gas-phase dissociation Ir(Me-amd)(C2H4) → Ir(C2H4) + Me-amd, Me-amd: N,N'-dimethylacetamidinato by r2SCAN-D4//ωB97X-D3(BJ) (remark: not checked against measurements) → bond dissociation energy at 0 K 3.57 eV
the gas-phase dissociation MoMe → Mo + CH3 by ωB97M-V//ωB97X-D3(BJ) (remark: not checked against measurements) → bond dissociation energy at 0 K 2.07 eV
splitting of a free TaI4 molecule into neutral TaI3 and I fragments by CCSD(T)//ωB97X-D3(BJ) (remark: not checked against measurements; includes a large, rough spin-orbit shift; a ground state's spin is unsure) → bond dissociation energy at 0 K 3.05 eV
gas-phase dissociation Ir(iPr-amd)(CO)2 → Ir(iPr-amd)(CO) + CO, iPr-amd: N,N'-diisopropylacetamidinato by r2SCAN-D4//ωB97X-D3(BJ) (remark: not checked against measurements) → bond dissociation energy at 0 K 3.14 eV
the gas-phase dissociation W(vinyl)Cl5 → WCl5 + C2H3 by B2GP-PLYP-D3(BJ)//ωB97X-D3(BJ) (remark: not checked against measurements) → bond dissociation energy at 0 K 1.62 eV
gas-phase dissociation EtCOMe → CH3CH2CO + CH3, parent molecule: 2-butanone by CCSD(T)//ωB97X-D3(BJ) (remark: not checked against measurements) → bond dissociation energy at 0 K 3.56 eV
splitting of a free Si(SiH3)F molecule into neutral Si(SiH3) and F fragments by r2SCAN-D4//ωB97X-D3(BJ) (remark: not checked against measurements) → bond dissociation energy at 0 K 5.87 eV
splitting of a free InH(NH2)2 molecule into neutral In(NH2)2 and H fragments by r2SCAN-D4//ωB97X-D3(BJ) (remark: not checked against measurements) → bond dissociation energy at 0 K 2.86 eV
the gas-phase dissociation Rh(thd) → Rh + thd, thd: 2,2,6,6-tetramethyl-3,5-heptanedionato by B2GP-PLYP-D3(BJ)//ωB97X-D3(BJ) (remark: not checked against measurements; a ground state's spin is unsure; an atom's spin-orbit lowering may be too small) → bond dissociation energy at 0 K 3.41 eV
splitting of a free WH2F4 molecule into neutral WH2F3 and F fragments by PBE0-D3(BJ)//ωB97X-D3(BJ) (remark: not checked against measurements) → bond dissociation energy at 0 K 4.78 eV
gas-phase dissociation Mo(EtCp)2H → Mo(EtCp)2 + H by B2GP-PLYP-D3(BJ)//ωB97X-D3(BJ) (remark: not checked against measurements) → bond dissociation energy at 0 K 2.72 eV
the gas-phase dissociation SnHBr2 → SnHBr + Br by CCSD(T)//ωB97X-D3(BJ) (remark: not checked against measurements) → bond dissociation energy at 0 K 1.86 eV
the gas-phase dissociation MoCpCl(CO) → MoCp(CO) + Cl by B2GP-PLYP-D3(BJ)//ωB97X-D3(BJ) (remark: not checked against measurements; a ground state's spin is unsure; spin-contaminated) → bond dissociation energy at 0 K 4.42 eV
the gas-phase dissociation CH2SiMe3 → CH3Si(CH)(CH3)2 + H, parent molecule: trimethylsilylmethyl radical by PBE0-D3(BJ)//ωB97X-D3(BJ) (remark: not checked against measurements) → bond dissociation energy at 0 K 4.29 eV
splitting of a free CClBr2I molecule into neutral CClBr2 and I fragments by ωB97M-V//ωB97X-D3(BJ) (remark: not checked against measurements) → bond dissociation energy at 0 K 1.59 eV
the gas-phase dissociation BMe2(OCH2CF3) → BMe(OCH2CF3) + CH3 by PBE0-D3(BJ)//ωB97X-D3(BJ) (remark: not checked against measurements) → bond dissociation energy at 0 K 4.30 eV